compound, space group, case, theory, remark, result
ScSiSe₃, "R3̄, No. 148", "sheet, 1 layer", HSE06+D3(BJ), doubtful: it includes the strain energy of another functional's geometry, ΔHf -1.12 eV atom⁻¹
LaIrSbO₆, "P312, No. 149", "neutral O self-interstitial (Oᵢ), 27-atom cell", r²SCAN, -, average DOS within approximately ±0.4 eV of the Fermi level 0.179 states/eV per atom; spin polarization near the Fermi level -69.01 %; total magnetization of the cell 3 Bohr magnetons; largest local magnetic moment (spin contribution) 0.540 Bohr magnetons
MgVI₄, -, "neutral I monovacancy (v_I) (next to 1 Mg and 2 V) in a sheet, 36-atom cell, from the pure elements", PBEsol, -, defect formation energy 3.18 eV
ScCuSnS₃, "P2₁/m, No. 11", -, PBEsol, -, calculated largest energy gap near the Fermi level 0.710 eV; calculated energy of the lowest unoccupied state relative to the highest occupied state 0.710 eV
(010) BeCd₂SeTe₂ surface, "Imm2, No. 44", 8.5 Å film, PBEsol, -, surface energy 0.33 J m⁻²
VRh2, Pnma, "(010) surface, 8.1 Å film", HSE06, -, calculated electronic band gap 0.00 eV
ruthenium oxide (RuO₂), "P4₂/mnm, No. 136", "Ca dopant on a Ru site (CaRu), 1 in 8", PBEsol, -, ΔE_sub -3.25 eV
AuCuSi₂, "P2/m, No. 10", "neutral Au on the Si site (AuSi), 32-atom cell, from the pure elements", HSE06, doubtful: it includes the strain energy of another functional's geometry, defect formation energy 1.03 eV
Mg4IrNiIn2, P-6m2, "Cd substituting for Mg (next to 3 In, 3 Ir, 4 Mg and 1 Ni), 1 in 16", r²SCAN, -, average DOS within approximately ±0.4 eV of the Fermi level 0.443 states/eV per atom
AuGaSe2, Cc, -, HSE06, -, calculated largest energy gap near the Fermi level 1.756 eV; calculated energy of the lowest unoccupied state relative to the highest occupied state 1.756 eV
(001) KHg₂AlS₄ surface, "I222, No. 23", 12.7 Å film, PBEsol, -, ionisation energy 6.05 eV
Cs₂SbSnH, "P1̄, No. 2", "neutral Sb self-interstitial (Sbᵢ), 30-atom cell, from the pure elements", r2SCAN+D3(BJ)-ATM, doubtful: it includes the strain energy of another functional's geometry, defect formation energy 0.73 eV